Simulation summary

* diamond cubic Si in Fd-3m, Ge on Si's site next to interstitial Fe, charge +1, spin 3/2, about Cs symmetry, nucleus: Si with 4 Si at 2.33 to 2.39 Å and 1 Fe at 2.47 Å, 2.47 Å from the atom with the most spin: PBEsol on HSE06 geometries (remark: the isotropic part lacks core polarization) isotropic hyperfine interaction with the ²⁹Si nucleus 1.58 MHz, axial spin-dipolar term b of the ²⁹Si A-tensor (A∥ = a_iso + 2b) 1.15 MHz